ordered Mg0.8Zn0.2Se (R3m, rhombohedral), temperature: 300, grain: 1, mass of: Se, mass: 127.6 by Boltzmann equation in r²SCAN+rVV10, with Se's mass set to 127.6 → relative coherence contribution to the lattice thermal conductivity at 300 K (BTE, r2SCAN, one element's mass changed) 1.08 %, four-phonon contribution to the total scattering rate of heat-carrying phonons at 300 K with one element's mass modified (BTE, r2SCAN) 14.3 %, Λ50 at 300 K (phonon BTE, r2SCAN, mass of one element changed) 61.1 nm, κph,a (300 K, r2SCAN BTE, modified mass for one atomic species) 13.85 W/(m K), b-direction κph at 300 K from the Peierls–Boltzmann equation at the r²SCAN level, with one element assigned a different atomic mass 13.85 W/(m K), phonon thermal conductivity in the c direction at 300 K from the BTE with r2SCAN force constants and one element assigned a different mass 11.34 W/(m K)
HgBeTe2 (I-42d, tetragonal), temperature: 300, mass of: Hg, mass: 112.4 by Boltzmann equation in r²SCAN, with Hg's mass set to 112.4 → relative coherence contribution to the lattice thermal conductivity at 300 K (BTE, r2SCAN, one element's mass changed) 4.19 %, four-phonon contribution to the total scattering rate of heat-carrying phonons at 300 K with one element's mass modified (BTE, r2SCAN) 21.7 %, Λ50 at 300 K (phonon BTE, r2SCAN, mass of one element changed) 102.7 nm, κph,a (300 K, r2SCAN BTE, modified mass for one atomic species) 2.62 W/(m K), b-direction κph at 300 K from the Peierls–Boltzmann equation at the r²SCAN level, with one element assigned a different atomic mass 2.62 W/(m K), phonon thermal conductivity in the c direction at 300 K from the BTE with r2SCAN force constants and one element assigned a different mass 2.20 W/(m K)
AgMg2GaSe4 (I-42m), temperature: 300, mass of: Se, mass: 32.1 by Boltzmann equation in r²SCAN, with Se's mass set to 32.1 → relative coherence contribution to the lattice thermal conductivity at 300 K (BTE, r2SCAN, one element's mass changed) 4.84 %, four-phonon contribution to the total scattering rate of heat-carrying phonons at 300 K with one element's mass modified (BTE, r2SCAN) 21.4 %, Λ50 at 300 K (phonon BTE, r2SCAN, mass of one element changed) 51.5 nm, κph,a (300 K, r2SCAN BTE, modified mass for one atomic species) 3.13 W/(m K), b-direction κph at 300 K from the Peierls–Boltzmann equation at the r²SCAN level, with one element assigned a different atomic mass 3.13 W/(m K), phonon thermal conductivity in the c direction at 300 K from the BTE with r2SCAN force constants and one element assigned a different mass 2.70 W/(m K)
ordered Cd0.2Zn0.8Se (I-4m2, tetragonal), temperature: 300, mass of: Cd, mass: 65.4 by Boltzmann equation in r²SCAN+rVV10, with Cd's mass set to 65.4 → relative coherence contribution to the lattice thermal conductivity at 300 K (BTE, r2SCAN, one element's mass changed) 2.40 %, four-phonon contribution to the total scattering rate of heat-carrying phonons at 300 K with one element's mass modified (BTE, r2SCAN) 21.4 %, Λ50 at 300 K (phonon BTE, r2SCAN, mass of one element changed) 80.9 nm, κph,a (300 K, r2SCAN BTE, modified mass for one atomic species) 10.27 W/(m K), b-direction κph at 300 K from the Peierls–Boltzmann equation at the r²SCAN level, with one element assigned a different atomic mass 10.27 W/(m K), phonon thermal conductivity in the c direction at 300 K from the BTE with r2SCAN force constants and one element assigned a different mass 7.17 W/(m K)
Ba2ZnS3 (Pnma, orthorhombic), temperature: 300, mass of: Ba, mass: 40.0 by Boltzmann equation in r²SCAN+rVV10, with Ba's mass set to 40 → relative coherence contribution to the lattice thermal conductivity at 300 K (BTE, r2SCAN, one element's mass changed) 10.53 %, four-phonon contribution to the total scattering rate of heat-carrying phonons at 300 K with one element's mass modified (BTE, r2SCAN) 4.8 %, Λ50 at 300 K (phonon BTE, r2SCAN, mass of one element changed) 20.3 nm, κph,a (300 K, r2SCAN BTE, modified mass for one atomic species) 2.49 W/(m K), b-direction κph at 300 K from the Peierls–Boltzmann equation at the r²SCAN level, with one element assigned a different atomic mass 3.26 W/(m K), phonon thermal conductivity in the c direction at 300 K from the BTE with r2SCAN force constants and one element assigned a different mass 2.21 W/(m K)
ZnGaAsS (R3m), temperature: 300, mass of: S, mass: 74.9 by Boltzmann equation in r²SCAN, with S's mass set to 74.9 → relative coherence contribution to the lattice thermal conductivity at 300 K (BTE, r2SCAN, one element's mass changed) 0.50 %, four-phonon contribution to the total scattering rate of heat-carrying phonons at 300 K with one element's mass modified (BTE, r2SCAN) 9.5 %, Λ50 at 300 K (phonon BTE, r2SCAN, mass of one element changed) 106.8 nm, κph,a (300 K, r2SCAN BTE, modified mass for one atomic species) 16.91 W/(m K), b-direction κph at 300 K from the Peierls–Boltzmann equation at the r²SCAN level, with one element assigned a different atomic mass 16.91 W/(m K), phonon thermal conductivity in the c direction at 300 K from the BTE with r2SCAN force constants and one element assigned a different mass 16.22 W/(m K)
double perovskite Ca2ScSbO6, temperature: 300, mass of: Sc, mass: 114.8 by Boltzmann equation in r²SCAN, with Sc's mass set to 114.8 → relative coherence contribution to the lattice thermal conductivity at 300 K (BTE, r2SCAN, one element's mass changed) 7.62 %, four-phonon contribution to the total scattering rate of heat-carrying phonons at 300 K with one element's mass modified (BTE, r2SCAN) 8.4 %, Λ50 at 300 K (phonon BTE, r2SCAN, mass of one element changed) 41.1 nm, κph,a (300 K, r2SCAN BTE, modified mass for one atomic species) 6.12 W/(m K), b-direction κph at 300 K from the Peierls–Boltzmann equation at the r²SCAN level, with one element assigned a different atomic mass 6.03 W/(m K), phonon thermal conductivity in the c direction at 300 K from the BTE with r2SCAN force constants and one element assigned a different mass 6.17 W/(m K)
CaGa10O16 (R3m, rhombohedral), temperature: 300, mass of: Ca, mass: 24.3 by Boltzmann equation in r²SCAN, with Ca's mass set to 24.3 → relative coherence contribution to the lattice thermal conductivity at 300 K (BTE, r2SCAN, one element's mass changed) 17.07 %, four-phonon contribution to the total scattering rate of heat-carrying phonons at 300 K with one element's mass modified (BTE, r2SCAN) 7.5 %, Λ50 at 300 K (phonon BTE, r2SCAN, mass of one element changed) 35.0 nm, κph,a (300 K, r2SCAN BTE, modified mass for one atomic species) 4.14 W/(m K), b-direction κph at 300 K from the Peierls–Boltzmann equation at the r²SCAN level, with one element assigned a different atomic mass 4.14 W/(m K), phonon thermal conductivity in the c direction at 300 K from the BTE with r2SCAN force constants and one element assigned a different mass 5.78 W/(m K)
RaSc2F8 (C2/m, monoclinic), temperature: 300, mass of: Ra, mass: 137.3 by Boltzmann equation in r²SCAN, with Ra's mass set to 137.3 → relative coherence contribution to the lattice thermal conductivity at 300 K (BTE, r2SCAN, one element's mass changed) 22.00 %, four-phonon contribution to the total scattering rate of heat-carrying phonons at 300 K with one element's mass modified (BTE, r2SCAN) 7.0 %, Λ50 at 300 K (phonon BTE, r2SCAN, mass of one element changed) 7.8 nm, κph,a (300 K, r2SCAN BTE, modified mass for one atomic species) 2.86 W/(m K), b-direction κph at 300 K from the Peierls–Boltzmann equation at the r²SCAN level, with one element assigned a different atomic mass 2.43 W/(m K), phonon thermal conductivity in the c direction at 300 K from the BTE with r2SCAN force constants and one element assigned a different mass 3.14 W/(m K)
ordered LiIn0.5Al0.5Te2 (I-4, tetragonal), temperature: 300, mass of: Li, mass: 63.5 by Boltzmann equation in r²SCAN, with Li's mass set to 63.5 → relative coherence contribution to the lattice thermal conductivity at 300 K (BTE, r2SCAN, one element's mass changed) 1.83 %, four-phonon contribution to the total scattering rate of heat-carrying phonons at 300 K with one element's mass modified (BTE, r2SCAN) 16.0 %, Λ50 at 300 K (phonon BTE, r2SCAN, mass of one element changed) 88.4 nm, κph,a (300 K, r2SCAN BTE, modified mass for one atomic species) 2.94 W/(m K), b-direction κph at 300 K from the Peierls–Boltzmann equation at the r²SCAN level, with one element assigned a different atomic mass 2.94 W/(m K), phonon thermal conductivity in the c direction at 300 K from the BTE with r2SCAN force constants and one element assigned a different mass 3.72 W/(m K)
stannite Cu2ZnSiTe4, temperature: 300, mass of: Si, mass: 70.0 by Boltzmann equation in r²SCAN, with Si's mass set to 70 → relative coherence contribution to the lattice thermal conductivity at 300 K (BTE, r2SCAN, one element's mass changed) 1.33 %, four-phonon contribution to the total scattering rate of heat-carrying phonons at 300 K with one element's mass modified (BTE, r2SCAN) 15.4 %, Λ50 at 300 K (phonon BTE, r2SCAN, mass of one element changed) 157.7 nm, κph,a (300 K, r2SCAN BTE, modified mass for one atomic species) 9.56 W/(m K), b-direction κph at 300 K from the Peierls–Boltzmann equation at the r²SCAN level, with one element assigned a different atomic mass 9.56 W/(m K), phonon thermal conductivity in the c direction at 300 K from the BTE with r2SCAN force constants and one element assigned a different mass 7.95 W/(m K)
Mg3TeO6 (magnesium orthotellurate) (R-3, rhombohedral), temperature: 300, mass of: Mg, mass: 164.9 by Boltzmann equation in r²SCAN, with Mg's mass set to 164.9 → relative coherence contribution to the lattice thermal conductivity at 300 K (BTE, r2SCAN, one element's mass changed) 5.00 %, four-phonon contribution to the total scattering rate of heat-carrying phonons at 300 K with one element's mass modified (BTE, r2SCAN) 8.0 %, Λ50 at 300 K (phonon BTE, r2SCAN, mass of one element changed) 85.5 nm, κph,a (300 K, r2SCAN BTE, modified mass for one atomic species) 6.80 W/(m K), b-direction κph at 300 K from the Peierls–Boltzmann equation at the r²SCAN level, with one element assigned a different atomic mass 6.80 W/(m K), phonon thermal conductivity in the c direction at 300 K from the BTE with r2SCAN force constants and one element assigned a different mass 6.07 W/(m K)